Calculations on a neutral Ti vacancy in Ti3Pt5 (space group Ibam) (site 4a at 0 0 0.25, Ti-rich) with DFT (r2SCAN) yield a formation enthalpy of 3.08 eV.